First-principles data

Crystal & Space group & System & Functional & Result \\
\hline
Ca6HfO8 & Fm-3m, cubic & - & r²SCAN & conduction-band effective mass 0.70 m0 \\
Fe3PdNi4 & Pmma, orthorhombic & ruthenium incorporated on the iron sublattice (site 3 of 3), 1 out of 12 & PBEsol & electronic density of states near the Fermi level (within about 0.4 eV) 0.937 states/eV per atom; spin polarization around the Fermi energy -37.56 %; total magnetic moment per cell 41.91 μ_B; largest atomic spin magnetic moment 2.844 μ_B \\
MgNb2S4 & Pnnm, orthorhombic & (001) facet, 6.7-Å-thick slab & HSE06 & electron affinity 3.88 eV \\
InGa4Te7 & Pmn21, orthorhombic & neutral gallium-site vacancy (site 1 of 2), 24-atom supercell, referenced to the pure elements & r²SCAN & ΔE_f 1.93 eV \\